Computed values

## gaseous SiMe2(NHMe), name: dimethyl(methylamido)silicon
ωB97M-V//ωB97X-D3(BJ) results
root-mean-square radius of the orbital emptied by vertical ionization: 1.8 Å

## gaseous SiMe2(NiPr2), name: (diisopropylamido)dimethylsilicon
ωB97M-V//ωB97X-D3(BJ) results
root-mean-square radius of the orbital emptied by vertical ionization: 1.9 Å

## gaseous RuF(CO)4, name: tetracarbonylfluororuthenium
ωB97M-V//ωB97X-D3(BJ) results
root-mean-square radius of the orbital emptied by vertical ionization: 1.7 Å

## gaseous Y(SiH3)Cl2, name: dichloro(silyl)yttrium
ωB97M-V//ωB97X-D3(BJ) results
root-mean-square radius of the orbital emptied by vertical ionization: 1.7 Å

## gaseous TaF5(PMe3), name: pentafluoro(trimethylphosphine)tantalum
ωB97M-V//ωB97X-D3(BJ) results
root-mean-square radius of the orbital emptied by vertical ionization: 2.0 Å

## gaseous Si(SiMe3)Cl3, name: trichloro(trimethylsilyl)silane
ωB97M-V//ωB97X-D3(BJ) results
root-mean-square radius of the orbital emptied by vertical ionization: 2.3 Å

## gaseous ZrF4(PMe3), name: tetrafluoro(trimethylphosphine)zirconium
ωB97M-V//ωB97X-D3(BJ) results
root-mean-square radius of the orbital emptied by vertical ionization: 1.9 Å

## gaseous Al(CF3), name: (trifluoromethyl)aluminium
ωB97M-V//ωB97X-D3(BJ) results
root-mean-square radius of the orbital emptied by vertical ionization: 1.9 Å